Computed values

lithium niobate (LiNbO3) (space group C2/m) | DFT (PBEsol) | energy relative to the R-3c phase 23.01 meV/atom